We ran DFT-r2SCAN on migration of the Ga interstitial in Ta4N5 in I4/m (remark: not checked against measurements; a lower path may be missing) and found that its diffusion barrier along [001] is 3.88 eV, its upper bound on the barrier to 3D long-range migration, E_m is 4.55 eV and its transition-state solution energy of Ga, highest saddle, vs. elemental bulk Ga is 7.00 eV.

We ran r2SCAN on HSE06 geometries on F incorporated on the O sublattice next to Nb incorporated on the Hf sublattice in monoclinic HfO2 (charge 0, spin 1, on the O site with 3 Hf at a mean 2.08 Å, about C1 symmetry, nucleus: O with 3 Hf at 2.12 to 2.24 Å and 1 Nb at 2.21 Å, 2.21 Å from the atom with the most spin) and found that its quadrupolar coupling constant χ of oxygen-17 is -0.84 MHz and its net spin within the atom's Voronoi cell is 0.062 electrons.

When gaseous Sc(NHMe)3 (name: tris(methylamido)scandium) is calculated with B2GP-PLYP-D3(BJ)//ωB97X-D3(BJ) (remark: not checked against measurements), the IP_vert is 8.13 eV and the adiabatic ionization energy is 7.57 eV.

We ran r2SCAN+rVV10 on the etch step CF4(g) → CF3 (on 1 P) + F (on 1 In) (CF4 breaking its C-F bond) on unpassivated InP(110) surface (lateral cell area of 1.47 nm²) (remark: not checked against measurements) and found that its activation energy from the adsorbed state is 2.41 eV, its transition-state energy relative to the separated reactants is 2.16 eV, its transition-state energy relative to the final state, E_TS − E_FS is 2.70 eV and its highest overall barrier between any state and a later state on the energy profile is 2.41 eV.

When the reaction Se-Se + HCl → Se-Cl + H-Se of one molecule with one Se-Se bond in amorphous GeSe2 network (one 2.35 Å bond taken as representative, with the attacked Se bonded to 1 Se and 1 Ge and the leaving Se bonded to 1 Se and 1 Ge at an angle of 96° to the bond) is calculated with r2SCAN on r2SCAN+rVV10 geometries (remark: not checked against measurements; a learned potential made the glass), the ΔE(free molecule + empty glass → pre-reaction complex) is 0.01 eV.

When acidic Mo–O hydrolysis (cluster: MoO2(OH)-OMoO2OH, model for: MoO3, etchant: aq. H3O⁺) (1 extra explicit H2O, etchant concentration 1 mol/L, hydrolytic mechanism) is calculated with LC-ωPBE-D3(BJ)/SMD//B3LYP-D4 (remark: this method missed its lab check; the change with temperature is unreliable; rough, as its top isn't a saddle; the metal has fewer neighbors than in many solids, so may react far more easily than its film; the metal may hold too few waters; with so few waters the barrier may be far off; ωB97M-V's barriers on metals are below measured ones; forms with a further bridge, which can be much lower, were left out), the log10 of the Eyring rate constant per bond (s⁻¹) at 80 °C and 1 M etchant is 3.5 and the log10 of the Eyring rate constant per bond (s⁻¹) at 160 °C and 1 M etchant is 3.6.

We ran LC-ωPBE-D3(BJ)/SMD//B3LYP-D4 on the silicon nitride wet-etch step in which water, aided by H3PO4, cleaves the Si-N bond of the model cluster Si(NH2)2F-NH2 in aqueous solution (1 M etchant, 3 more waters treated explicitly, associative channel, distinct from the lowest-lying path found) (remark: this method missed its lab check; ωB97M-V's Si-N barriers are far below those from measured etch rates) and found that its Gibbs free energy of activation ΔG‡ at 25 °C for the greatest climb from the reactants or any previously reached minimum is 53.2 kJ/mol.

When the band of the rock of CH3 bonded to N (mixed with the N-C stretch of CH2 bonded to C and N; the higher in wavenumber of 2 such; 2 modes per cell) at the reacting site after the step Ge-H* + Hf(NEtMe)4 → Ge-Hf(NEtMe)3* + HNEtMe on Ge(100)-(2×1):H with one H bonded to each Ge of every dimer (lateral cell size 1.3 nm²) is calculated with r2SCAN+rVV10 (remark: not checked against measurements; the product may have lower forms), the per-cell infrared absorption intensity for light polarized normal to the surface is 7.5 km/mol.

When strontium-doped tetragonal HfO2 (space group P42/nmc) with Sr on 6.25% of its cation sites and compensating vacancies on 3.12% of its O sites (epitaxial constraint: polar phase (111), biaxial strain 0%, orientation of lowest energy for this phase, 1 SQS, Hf30Sr2O62) is calculated with r2SCAN+rVV10 (remark: this method missed its lab check; the tetragonal cell is distorted, and is tetragonal only on average), the ΔE relative to the polar Pca2_1 film is -14.9 meV per formula unit.

When a substitutional As atom next to a substitutional Be atom in diamond (C) (minimum-energy configuration at every charge state) is calculated with DD-r2SCAN, the lowest eigenvalue of the elastic dipole tensor in charge state 0 (positive for lattice expansion) is 22.8 eV, the P_2 (q = 0), elastic dipole tensor eigenvalue with P_1 ≤ P_2 ≤ P_3 (positive for expansion) is 45.0 eV and the largest eigenvalue of the defect force-dipole tensor at charge 0 (positive when the defect expands the lattice) is 45.0 eV.

When a Si dangling bond (backed by two C and one N) with P substituted for the Si, near the interface of nitrided SiO2 on 4H-SiC(11-20) (0.7 Å into the 4H-SiC from interface 1) is calculated with HISS (remark: one site in one model; one charge is only metastable; the same calculation in HSE06 missed its lab check), the +2/+1 trap level above the valence band edge of 4H-SiC is -0.18 eV, the 0/-1 trap level above the valence band edge of 4H-SiC is 4.63 eV, the 0/-2 trap level above the valence band edge of 4H-SiC is 4.38 eV and the -1/-2 trap level above the valence band edge of 4H-SiC is 4.13 eV.

When an O atom (of a hydroxyl; neighbours Zn at 1.97 Å (which has 4 O), Zn at 2.01 Å (4 O), Zn at 2.06 Å (4 O); H at 1.006 Å; 1.01 Å from the defect) at interstitial H (charge +1; as a hydroxyl; nearest metals Zn at 2.2 Å, Zn at 2.3 Å, Zn at 2.4 Å, Zn at 2.5 Å and Zn at 2.6 Å) in amorphous In-Zn mixed oxide with a molar In-to-Zn ratio of 1:5 is calculated with r2SCAN with half a core hole (remark: such values missed their lab check; a learned potential made the glass), the oxygen K-edge absorption threshold shift ΔE relative to the same atom in the absence of the defect is 2.32 eV and the O K-edge XANES centroid shift (same atom, with defect minus without) is 1.34 eV.

We ran DD-r2SCAN on Ga on Hf's site next to a vacancy of O in HfZrO4 in Pc (on the O site with 2 Hf + 1 Zr neighbours at a mean 2.11 Å, net spin 0 μB at charge +1 and 1 μB at charge 0, in a metastable form at charge +1) (remark: one charge is never the lowest (negative U); such values missed their lab check) and found that its Franck–Condon relaxation energy in charge state +1 after a vertical transition from charge state 0 is 1.52 eV, its Huang–Rhys S of the final charge state +1 after a vertical transition at the geometry of charge state 0 is 47, its accepting-mode phonon energy ħΩ for charge state +1, along the +1/0 configuration coordinate is 28 meV, its Franck–Condon relaxation energy in charge state 0 after a vertical transition from charge state +1 is 1.20 eV, its Huang–Rhys S of the final charge state 0 after a vertical transition at the geometry of charge state +1 is 40 and its accepting-mode phonon energy ħΩ for charge state 0, along the +1/0 configuration coordinate is 25 meV.

When an O atom (of a hydroxyl; neighbours In at 2.14 Å (which has 5 O), In at 2.24 Å (6 O); H at 0.992 Å; 0.99 Å from the defect) at two interstitial H from a split H2 (charge 0; as one H on metal and a hydroxyl; the metals nearest to either H are Zn at 1.6 Å, Zn at 1.7 Å, In at 2.6 Å, Zn at 2.6 Å and In at 2.6 Å) in amorphous In-Zn mixed oxide with a molar In-to-Zn ratio of 2:1 is calculated with DFT-r2SCAN (remark: such values missed their lab check; a learned potential made the glass; the sign means little, as η is near 1), the oxygen-17 quadrupolar coupling C_Q is 4.96 MHz and the EFG asymmetry parameter η is 0.79.

We ran PBEsol ΔSCF on r2SCAN+rVV10 geometries on an F atom (bonded to C of the surface) of reacted XeF2 (split into Xe (with no bond to the surface), CH3F (with CH3 from the slab, with no bond to the surface) and F (on Si)) on Si(111)–CH3 (one Si–CH3 bond on each surface Si) (at a coverage of 0.87/nm²) (remark: not checked against measurements; other products may be lower) and found that its chemical shift ΔE_b of the fluorine 1s binding energy relative to fluorine bonded to xenon in XeF2 vapour is -0.05 eV.

We ran r2SCAN+rVV10 on a free-standing (110) film of 6 cation layers cut from non-polar orthorhombic (Pbcn) ZrO2 (indexed on a 5.0 × 5.6 × 5.2 Å cell, bare, held to its symmetry) (remark: not checked against measurements; the Pbcn crystal isn't quite a minimum; keeps its phase only while its symmetry is held) and found that its mean cation–anion bond length in cation layer 1 (numbered from the surface, average of the two faces) is 2.071 angstrom, its mean cation–anion bond length in cation layer 2 (numbered from the surface, average of the two faces) is 2.095 angstrom and its mean cation–anion bond length in cation layer 3 (numbered from the surface, average of the two faces) is 2.096 angstrom.

When RhCl3 on the (111) surface of rhodium precovered with 11.9 hydrogen atoms per nm² (simulation cell of 1.01 nm² in the surface plane) is calculated with optB88-vdW//rev-vdW-DF2 (remark: the same calculation in rev-vdW-DF2 missed its lab check on clean surfaces; an adsorbed state may be short-lived; it may split as it lands), the adsorption energy difference from the bare surface (positive if weaker) is 1.14 eV.

We ran DFT-r2SCAN on an O vacancy near the interface of SiO2-on-Si(001) (structure model 3) (0.4 Å deep in the a-SiO2 layer measured from interface 1, bonded to 2 Si) (remark: one site in one model; shallow levels aren't counted) and found that its q for all E_F within the Si band gap is 0.00 e.

When a Cl atom (bonded to 2 Zn of the surface; Cl-surface Zn 2.20 to 2.52 Å) of the adsorbed product of the step TiCl3* → TiCl2* + Cl* (earlier: TiCl4 dissociates at its bond to Cl) on bare (10-10) facet of hexagonal wurtzite ZnO (at a coverage of 0.75/nm²) is calculated with HSE06 ΔSCF on r2SCAN+rVV10 geometries (remark: not checked against measurements; the product may have lower forms), the chemical shift ΔE_b of the chlorine 2p3/2 binding energy relative to chlorine bonded to titanium in TiCl4 vapour is -2.17 eV.

When an O atom (bonded to 2 In and 2 Zn; 3.23 Å from the defect) at an O vacancy holding one H (charge -1; as H on metal; the missing O was bonded to 2 In, 1 Ga and 1 Zn; nearest metals Ga at 1.6 Å, In at 2.1 Å, In at 2.2 Å, Zn at 2.9 Å and Zn at 3.0 Å) in amorphous In-Ga-Zn-O (In:Ga:Zn = 3:2:1) is calculated with LAK on r2SCAN geometries (remark: such values missed their lab check; a learned potential made the glass; it may ionize in a larger cell; metals trap two of the electrons, and in HSE06 such forms are almost never as stable as charge +1), the oxygen-17 quadrupolar coupling C_Q is 2.55 MHz.

When aqueous-phase HF2⁻ attack cleaving the B–O linkage of a B(OH)2-OSi(OH)3 cluster representing borosilicate glass (1 M etchant, no further explicit water, associative path) is calculated with ωB97M-V/C-PCM//B3LYP-D4 (remark: this method missed its lab check; with so few waters the separated reactants lie too high, so the etchant seems too reactive), the Gibbs free energy of the reactant complex relative to the separated reactants at 25 °C is -10.8 kJ/mol, the ΔG_TS1 referenced to the separate reactants (B–F bond making and H transfer, T = 25 °C) is 22.4 kJ/mol, the Gibbs free energy change for forming the intermediate adduct from the separated reactants at 25 °C is -10.3 kJ/mol, the Gibbs energy of the B–O cleavage/H-transfer transition state TS2 at 25 °C relative to the reactants at infinite separation is 45.5 kJ/mol and the free energy of the product complex with respect to the isolated reactants at 25 °C is -27.6 kJ/mol.

We ran PBE0-D3(BJ)/SMD//B3LYP-D4 on the Si–O bond-breaking reaction in H3PO4-assisted aqueous hydrolysis of a low-k organosilicate, modeled by the Si(CH3)2F-OSiH3 cluster (associative pathway, 3 additional explicit waters, etchant concentration 1 mol/L) (remark: this method missed its lab check; the change with temperature is unreliable) and found that its log10 of the Eyring rate constant per bond (s⁻¹) at 80 °C and 1 M etchant is -1.5 and its log10 of the Eyring rate constant per bond (s⁻¹) at 160 °C and 1 M etchant is -0.8.

We ran DFT-r2SCAN on a single interstitial Ir atom in a-MgSiO3 (total charge 0, sample mean over the set of cells) (remark: a learned potential made the glass) and found that its Bader charge of iridium (Ir) at the beginning of the diffusion hop is -0.29 e, its net spin moment at the start of migration is 1 μ_B, its minimum Ir–neighbour separation at the beginning of the migration path is 1.94 angstrom and its deformation energy of the glass, initial site of the hop is 3.24 eV.

We ran CCSD(T)//ωB97X-D3(BJ) on gaseous FeCp(OH) (name: (cyclopentadienyl)(hydroxo)iron) (remark: not checked against measurements; spin-contaminated) and found that its vertical electron affinity is 0.43 eV, its EA (adiabatic) is 0.59 eV and its VDE of the anion is 0.78 eV.

When CHN(CH)CHCHN(ads) → CHN(C)CHCHN(ads) + H(ads) on CoSi2(110) with mixed Co/Si termination is calculated with optB88-vdW//rev-vdW-DF2 (remark: the same calculation in rev-vdW-DF2 missed its lab check), the activation energy (E_a) relative to the adsorbed reactant state is 0.97 eV.

When tetragonal Hf0.5Zr0.5O2:Al,P (P42/nmc, 6.25% Al and 6.25% P relative to all cations) (unstressed, disorder represented by a single Hf14Zr14Al2P2O64 quasirandom cell) is calculated with DFT-r2SCAN (remark: the same calculation in r2SCAN+rVV10 missed its lab check; the tetragonal cell is distorted, and is tetragonal only on average), the mean static dielectric constant at fixed strain is 28.7, the lowest principal static κ at fixed strain is 20.1, the intermediate principal value of the clamped static dielectric tensor is 30.5 and the ε_max^S (static, largest principal value) is 35.4.

When an O atom (neighbours Ga at 1.79 Å (which has 4 O), Ga at 1.87 Å (4 O), Ga at 2.08 Å (5 O)) in amorphous In-Ga mixed oxide with a molar In-to-Ga ratio of 1:2 (melt-quench model no. 4, without defects, 1 eV smearing, energy calibration from the experimental ZnO peak position) is calculated with r2SCAN with a full core hole (remark: such values missed their lab check; a learned potential made the glass), the O K-edge absorption threshold (taken at a cross-section of 0.25 Mb) is 532.58 eV, the centre of gravity of the oxygen K-edge X-ray absorption spectrum over 528–548 eV is 539.10 eV, the energy of the 1st of 4 peaks in the oxygen K-edge X-ray absorption spectrum is 536.1 eV, the O K-edge photoabsorption peak location (no. 2 of 4) is 539.5 eV, the E_peak (O K-edge absorption, peak 3 of 4) is 544.3 eV and the energy position of peak 4 of 4 in the O K-edge X-ray absorption near-edge structure is 547.2 eV.

We ran r2SCAN ΔSCF on HSE06 geometries on an N atom (bonded to 1 Si at 1.69 Å and 3 Ga at 1.98 to 2.04 Å; bonded to the added Si; 1.5 Å into the GaN from the interface at the Ga face (0001) of GaN) at a Ga dangling bond (backed by three N) with Si in place of the Ga (charge +2; 1.3 Å into the GaN from the interface at the Ga face (0001) of GaN) in a stack of SiO2 on the polar faces of GaN (remark: atoms' shifts narrowly missed their lab check; one small model of the interface) and found that its ΔBE (N 1s, same atom, with defect minus without) is 1.84 eV.

When gaseous PtO(CH2CHCH2)2 is calculated with ωB97X-D3(BJ) (remark: a species has a lower, rearranged form), the electric dipole moment is 5.27 D.

When one Ga atom on suspended monolayer 1H-MoS2 where the two S atoms of one column are both exchanged for O (at its adsorption site) is calculated with r2SCAN+rVV10 (remark: the spin state depends on the k-mesh), the Hirshfeld atomic spin moment, Ga is 0.00 μ_B and the net spin moment is 1 μ_B.

We ran ωB97X-D3(BJ) (ωB97X-V for some structures) on the post-reaction complex of the ligand exchange MoH2Cl3 + AlH3 → MoH3Cl2 + AlH2Cl in the gas phase (spin multiplicity 2) and found that its entropy difference ΔS vs. free reactants (298 K, 1 bar) is -154.9 J/(mol K).

When an O atom (bonded to 1 In and 2 Ga at 1.84 to 2.17 Å) in amorphous In-Ga-Zn oxide (In:Ga:Zn = 1:4:1) (defect-free, quenched sample 8) is calculated with LAK on r2SCAN geometries (remark: such values missed their lab check; a learned potential made the glass), the oxygen-17 quadrupolar coupling C_Q is 3.43 MHz.